Computed values

According to WC, a neutral B interstitial in Rh2Ga5 (space group P-1) (28-atom cell) has an electronic density of states near the Fermi level (within about 0.4 eV) of 0.268 states/eV per atom.
At the r2SCAN+SOC level, hexagonal BaPdAs (11-20) (space group P-6m2) (8.6 Å thick) shows an electronic density of states near the Fermi level (within about 0.2 eV) of 0.708 states/eV per atom.
At the AM05 level, Vac_Zr^{0} in hexagonal ZrPd2Sb (space group P63/mmc) (32-atom host supercell, chemical potentials taken from the elemental phases) (remark: doubtful: it includes the strain energy of another functional's geometry) shows a formation enthalpy of 3.11 eV.
At the SevenNet-0 (machine-learned potential) level, tetragonal LaNiCuAl2 (100) (space group P4/nmm) (10.6 Å thick) shows a surface formation energy of 1.04 J m⁻².